optB88-vdW predicts that Sb substituting for Sn in Pd5SnP [P4/mmm] (1 in 4) (remark: doubtful: it includes the strain energy of another functional's geometry) has a substitution energy of 0.49 eV.

SOGGA gives an Ag_Ni center in RuPt₂NiAl₄ [I4/mmm] (on 1 of 4 sublattice sites) a substitution energy of 1.11 eV.

BEEF-vdW gives Ni substituting for Cu (next to 4 Al and 8 Cu) in Cu5Al4 [I4/mmm] (1 in 15) (remark: doubtful: it includes the strain energy of another functional's geometry) a substitution energy of -0.72 eV.

PET-OMat-S (machine-learned potential) predicts that a Cr_Pd center in PdTe₂ [P-3m1] (on 1 of 9 sublattice sites) has a substitution energy of 0.63 eV.

hybrid DFT (HSE06) predicts that a P_Te center in Hf₆FeTe₂ [P31m] (on 1 of 6 sublattice sites) (remark: doubtful: it includes the strain energy of another functional's geometry) has a substitution energy of -1.35 eV.

DFT (r2SCAN) predicts that a Sc_Ba center in LiBaP [P-6m2] (on 1 of 8 sublattice sites) has a substitution energy of 1.86 eV.

DFT (r2SCAN) gives Se substituting for Bi in Hf2Ni2GaBi [Fdd2] (1 in 4) a substitution energy of -0.39 eV.

hybrid DFT (HSE06) predicts that Pb substituting for P (site 6 of 8) in BaP10 [Cmc21] (1 in 60) has a substitution energy of 1.74 eV.

DFT-LDA predicts that La substituting for Y in Mg3Y3Ir2Zn [P31m] (1 in 9) (remark: doubtful: it includes the strain energy of another functional's geometry) has a substitution energy of 0.20 eV.

PET-OMAD-S (machine-learned potential) gives a vanadium-on-Ti substitution in Ti₃Pt [Pm-3n] (on 1 of 24 sublattice sites) a substitution energy of 0.30 eV.

DFT (PBEsol) gives Nb substituting for Ge (6-fold site) in CaGe2O5 [Pbam] (1 in 8) a substitution energy of -1.72 eV.

hybrid DFT (HSE06) predicts that Mg substituting for In in RuIn2 [P4/mmm] (1 in 16) has a substitution energy of -0.03 eV.

PET-MAD-S 1.6 (machine-learned potential) gives a Sc_Ta center (14-fold site) in Zr₂Ta₃Ge₄ [P2₁/c] (on 1 of 12 sublattice sites) a substitution energy of -0.54 eV.

r²SCAN+D3(BJ)-ATM predicts that an In_Ge center (site 1 of 6) in ordered Sn₀.₂Ge₀.₆Si₀.₂ [Cm] (on 1 of 18 sublattice sites) has a substitution energy of 0.57 eV.

r²SCAN+SOC gives a Br_B center in FeB-type TiB (on 1 of 16 sublattice sites) (remark: doubtful: it includes the strain energy of another functional's geometry) a substitution energy of 3.73 eV.

r²SCAN+SOC gives an In_Si center in MgCu₂SiS₂Se₂ [Fmm2] (on 1 of 4 sublattice sites) (remark: doubtful: it includes the strain energy of another functional's geometry) a substitution energy of 0.34 eV.